WNb2TiC2 in No. 6 was studied in HSEsol, where its density of electronic states g(E) within roughly 0.4 eV on either side of the Fermi level equals 0.310 states/eV per atom.
Within r²SCAN, the (10-11) surface of V7W6 in R-3m (4.2 Å film) is found to have an average nearest-neighbor distance ⟨dNN⟩ of 2.424 Å, a film thickness t from the outermost nuclear positions of 3.068 Å and a minimum distance between any two atoms of 2.300 Å.
A neutral Ga-on-In antisite in Mg2In3GaO8 in R-3m (56-atom cell, from the pure elements) was studied in rSCAN (remark: doubtful: it includes the strain energy of another functional's geometry), where its formation energy equals -0.74 eV.
Mo2W3Nb in No. 74 was studied in GGA-PBEsol, where its average volume per atom equals 15.8 Å³/atom.
As substituting for Sn (As_Sn) in antiperovskite SnCa3O (1 in 8) was studied in vdW-DF-cx (remark: doubtful), where its total spin magnetic moment of the cell equals 0.239 μB and its highest spin magnetic moment among all atomic sites equals 0.015 μB.
A neutral Ir vacancy in IrRh6Zn in P4/mmm (32-atom cell) was studied in HSE, where its density of electronic states g(E) within roughly 0.4 eV on either side of the Fermi level equals 0.748 states/eV per atom.
LuSrF5 in No. 15 was studied in r²SCAN, where its formation enthalpy equals -4.37 eV per atom.
Within GGA-PBEsol, a neutral Ag antisite on the Rh site (Ag_Rh) (site 2 of 3) in Sn3AgRh4Sr2 in No. 115 (30-atom cell) is found to have a density of electronic states g(E) within roughly 0.4 eV on either side of the Fermi level of 0.511 states/eV per atom.